When unstrained Y2BiO2 (I4/mmm) is measured, the band gap is 0 eV (a metal, no gap).
Task: estimate the DFT (PBEsol) result for Y₂BiO₂ (space group I4/mmm) ((001) biaxial strain, ε = -0.75%).
Answer: calculated VBM–CBM gap 0.00 eV

Q: What does B3LYP give for GaBP₂ (space group P4̄m2) ((001) biaxial strain, ε = -3%)?
A: The calculated VBM–CBM gap is 1.19 eV.

Task: estimate the DFT-LDA result for ordered Hf₀.₅Zr₀.₅N (space group P4/nmm) (with the lattice vectors of HfTiN₂).
Answer: calculated VBM–CBM gap 0.00 eV

Q: What does HSEsol give for LiBiHfTiO6 (space group F-43m) (at 6 GPa)?
A: The calculated VBM–CBM gap is 2.48 eV.

Q: What does DFT (PBEsol) give for HfTi3 (space group Imm2)?
A: The calculated VBM–CBM gap is 0.00 eV.

Task: estimate the GW (G₀W₀@PBE) result for MgSc₂SiO₆ (space group P6̄m2).
Answer: calculated VBM–CBM gap 3.73 eV

Q: What does DFT (PBEsol) give for TaVSe₅ (space group P2/m)?
A: The calculated VBM–CBM gap is 0.00 eV.

Task: estimate the GLLB-SC result for defect chalcopyrite zinc thiogallate.
Answer: calculated VBM–CBM gap 4.07 eV